crystal & space group & case & theory & remark & result & measured \\
\hline
rhombohedral MgRh2BiO6 & R3, #146 & - & PBEsol & - & density of states within about 0.4 eV of the Fermi level 0.307 states/eV per atom & - \\
Fe6Co5Pt & P-3m1 & Al substituting for Fe (next to 8 Co and 6 Fe), 1 in 18 & HSE06 & - & density of states within about 0.4 eV of the Fermi level 0.245 states/eV per atom; spin polarisation near the Fermi level -18.77 %; net spin moment of the cell 87.04 μB; largest spin moment on one atom 3.558 μB & - \\
WReS4 & - & Se substituting for S (site 3 of 4) in a sheet, 1 in 24 & HSE06 & - & calculated widest gap near the Fermi level 0.717 eV; calculated gap between filled and empty levels 0.563 eV & - \\
half-Heusler TiPtGe & - & chromium replacing germanium (CrGe), on 1 of 8 sublattice sites & r2SCAN+rVV10 & - & substitution energy 3.20 eV & - \\
monoclinic Pb6S5 (110) & C2/m, #12 & 17.6 Å thick & HSE06 & doubtful: it includes the strain energy of another functional's geometry & surface energy 0.26 J/m2 & - \\
pseudobrookite-type Sc2TiO5 (001) & - & 5.0 Å thick & LDA & - & ionization potential 5.29 eV & - \\
hexagonal YPd2Al & P6_3/mmc, #194 & neutral aluminum on the yttrium site (AlY), cell size N_atoms = 32 & r2SCAN & - & mean outward shift of the defect site's first shell of neighbours -0.115 Å; largest shift of a host atom 0.140 Å & - \\
La2AgAl7 & P-4m2 & - & MGGAC & - & density of states within about 0.4 eV of the Fermi level 0.303 states/eV per atom & - \\
BaAl2S4 & P4/nbm & (100) surface, 15.3 Å film & HSE06 & - & calculated smallest direct gap 4.562 eV & bulk BaAl2S4 (cubic, Pa-3): band gap 4.1 eV \\
tetragonal ZrRu2Si2 (100) & I4/mmm, #139 & 4.1 Å thick & r2SCAN & - & density of states within about 0.2 eV of the Fermi level 0.975 states/eV per atom & - \\
hexagonal Zr3Rh2AuAl3 & P-62m, #189 & - & r2SCAN & - & lattice constant a 7.265 Å; lattice constant c 3.477 Å; density 7.914 g/cm³; mean distance to the nearest neighbour 2.697 Å; shortest distance between two atoms 2.617 Å & - \\
RhPt4 & - & (110)-cut slab, around 9 Å thick, {210} surface in the parent cubic setting, substitutional Co on the outermost Pt sites & PBEsol & - & calculated band gap 0.00 eV & - \\